1. Zn2NI, 2D form: LAK (remark: doubtful) electron affinity 3.65 eV
2. SbNbC2, 2D form: LDA+U (remark: doubtful) electron affinity 5.39 eV
3. Sn2SO, sheet, -1% biaxial strain in its plane: RPBE (remark: doubtful) electron affinity 3.43 eV
4. RbF, 2D form: DFT-HSE06 electron affinity 0.85 eV
5. MoS2, 2D form: DFT (LDA) electron affinity 4.16 eV
6. HfSSe, 2D form, biaxial in-plane strain ε = +2.4%: HSE06@PBE electron affinity 4.64 eV
7. MgCl2, 2D form: HSE06@PBE electron affinity 1.74 eV
8. GeSb2Se2Te2, 2D form: DFT-r2SCAN electron affinity 4.58 eV
9. VS2, sheet: DFT-r2SCAN electron affinity 5.79 eV
10. HfSe2, 2D form, uniaxial ΔL/L_0 = +0.8% along the in-plane direction orthogonal to a shortest lattice vector: DFT (LDA) electron affinity 5.24 eV
11. MnBi2Te4, 2D form, biaxial in-plane strain ε = +0.8%: DFT-PBEsol electron affinity 4.17 eV
12. CuCl2, 2D form, uniaxial ΔL/L_0 = -1.5% along the in-plane direction orthogonal to a shortest lattice vector: DFT-PBE (remark: doubtful) electron affinity 6.37 eV
13. TeMoO6, 2D form: DFT-PBEsol (remark: doubtful) electron affinity 7.80 eV
14. HgZnCl4, 2D form: LAK electron affinity 4.52 eV
15. Sn3PbS2Se2, 2D form, biaxial in-plane strain ε = +3%: DFT-PBE (remark: doubtful) electron affinity 3.19 eV
16. AgBiCl4, 2D form, uniaxially strained by +1% along a shortest lattice vector: HSE06@PBE electron affinity 4.32 eV